Computed values

With ωB97M-V/SMD//B3LYP-D4, we obtain for HF2⁻ attack on a NbO(OH)2-ONbO(OH)2 cluster representing Nb2O5 with Nb–O bond rupture in aqueous medium (3 added explicit waters, c(etchant) = 1 mol/L, via initial addition of the new group to the metal) (remark: this method missed its lab check; rough, as its top isn't a saddle; the metal has fewer neighbors than in many solids, so may react far more easily than its film; the metal may hold too few waters; ωB97M-V's barriers on metals are below measured ones; forms with a further bridge, which can be much lower, were left out) a gas-phase electronic energy term in the Gibbs free energy barrier ΔG‡ at 25 °C of 172.5 kJ/mol, a continuum solvation contribution to ΔG‡ at 25 °C of -114.7 kJ/mol, a zero-point energy contribution to the Gibbs free energy of activation at 25 °C of -5.5 kJ/mol, a finite-temperature enthalpy correction to the Gibbs free energy barrier (without ZPVE) at 25 °C of 0.1 kJ/mol and an entropy correction (-TΔS) to the Gibbs activation energy at 25 °C of -1.7 kJ/mol.

With ωB97M-V/SMD//B3LYP-D4, we obtain for Si-Si bond cleavage in SiF3-SiH3 (a cluster model of silicon) by NH2O⁻ in aqueous solution (associative pathway, 3 additional explicit waters, etchant concentration 1 mol/L) (remark: this method missed its lab check) a gas-phase electronic energy term in the Gibbs free energy barrier ΔG‡ at 25 °C of 83.5 kJ/mol, a continuum solvation contribution to ΔG‡ at 25 °C of -39.0 kJ/mol, a zero-point energy contribution to the Gibbs free energy of activation at 25 °C of -4.6 kJ/mol, a finite-temperature enthalpy correction to the Gibbs free energy barrier (without ZPVE) at 25 °C of -2.7 kJ/mol and an entropy correction (-TΔS) to the Gibbs activation energy at 25 °C of 6.9 kJ/mol.